r2SCAN meta-GGA predicts that Sn2Cd3SSe4 in Imm2 (on the lattice of Zn2Cd3SSe4) (remark: without LO-TO splitting) has a highest-frequency Γ mode without LO–TO splitting of 295 cm⁻¹.

MACE-MPA-0 (machine-learned potential) predicts that Mg₃Zr₄Al intermetallic in P4/mmm has a softest optical mode frequency at q = 0 (negative if unstable) of 85.32 cm⁻¹.

DFT-LDA gives gallium aluminum nitride (Ga₄AlN₅) in I4̄ a directionally averaged hole effective mass (harmonic mean) of 0.458 m₀.

DFT (PBEsol) gives Cs2AgRhCl6 in P-3m1 (-2% biaxial strain in the (10-10) plane) (remark: without LO-TO splitting) a highest-frequency Γ mode without LO–TO splitting of 313 cm⁻¹.

AM05 gives MgZrIrCo intermetallic in F4̄3m a N(E) within ~0.2 eV of EF of 0.356 states/eV per atom and an average band velocity magnitude at EF of 3.330 10⁵ m/s.

EAM (force field) gives Au₃Cu₅ intermetallic in Cmmm (+1.2% biaxial strain in the (001) plane) a softest optical mode frequency at q = 0 (negative if unstable) of 70.30 cm⁻¹.

PET-MAD-S 1.6 (machine-learned potential) predicts that Cd4SnSe5 in I4/mmm (-2% uniaxial strain along [110]) (remark: without LO-TO splitting) has a highest-frequency Γ mode without LO–TO splitting of 162 cm⁻¹.

HSE06 hybrid DFT gives scandium indium aluminum nitride (ScInAl₂N₄) in C2/m a theoretical minimum direct band gap of 3.316 eV, a G_VRH of 153.4 GPa, a modulus of elasticity (Hill average) of 378.0 GPa, an isotropic Poisson ratio (VRH) of 0.232, a polycrystalline longitudinal sound velocity of 8.878 km s⁻¹ and a transverse elastic wave velocity in the polycrystal of 5.243 km s⁻¹.

HSEsol gives Cd₄Co intermetallic in I4/m (+1.5% biaxial strain in the (001) plane) a theoretical band gap of 0.0 eV.

DD-PBE0 predicts that ScBiSbInO6 in R3 has a theoretical minimum direct band gap of 4.812 eV.

WC gives Nb₂PtAl₃ intermetallic in Cmmm (+1% biaxial strain in the (001) plane) a N(E) within ~0.2 eV of EF of 0.396 states/eV per atom.

HISS gives GaIn₃Te₂SeS in Cm a theoretical band gap of 1.5 eV.

r2SCAN meta-GGA gives magnesium cadmium zinc sulfide (Mg₂CdZn₂S₅) in I4̄m2 (remark: without LO-TO splitting) a highest-frequency Γ mode without LO–TO splitting of 415 cm⁻¹.

DFT (PBEsol) predicts that Nb₃TaAsP₃ in Cm has a heat of formation of -1.0 eV/atom.

PBEsol+U gives CuCdAlS3 in Cm (+2% biaxial strain in the (001) plane) a theoretical minimum direct band gap of 1.226 eV.

HSE06 hybrid DFT gives Ga2Al5P4Sb3 in R3m (+1.5% biaxial strain in the (11-20) plane) a theoretical band gap of 0.4 eV.

MEAM (force field) gives molybdenum (-1.6% biaxial strain in the (110) plane) an E_strain of 11.73 meV/atom and a mean in-plane stress σ∥ (positive = tensile) of -7.617 GPa.

MACE-MPA-0 (machine-learned potential) predicts that magnesium cadmium boride (Mg₃CdB₈) in P6/mmm has a V/N of 10 Å^3/atom.

r2SCAN+D3(BJ) predicts that SnF₂Cl₂ in P2/c (at 4.5 GPa) has a V/N of 18 Å^3/atom.

GFN1-xTB (tight binding) predicts that B₅N₃PAs in Imm2 (at 2 GPa) has a theoretical band gap of 1.8 eV.

HSE06 hybrid DFT predicts that LuTi₂AlGa₃ intermetallic in Fmm2 has a heat of formation of -0.5 eV/atom.

r2SCAN+D3(BJ) predicts that indium gallium aluminum arsenide (In₂GaAlAs₄) in Pmm2 has a theoretical minimum direct band gap of 0.686 eV.

r2SCAN meta-GGA predicts that ScHfRhZn intermetallic in P4mm (remark: doubtful) has a N(E) within ~0.2 eV of EF of 0.770 states/eV per atom and an average band velocity magnitude at EF of 3.096 10⁵ m/s.

HISS gives lutetium indium tin oxide (Lu₂InSn₃O₆) in C2/m a theoretical band gap of 0.0 eV.